Task: estimate the DFT-PBEsol result for EuAgSeF (P4/nmm, no. 129) (+2% axial strain in the [110] direction).
Answer: average lateral strain -0.678 %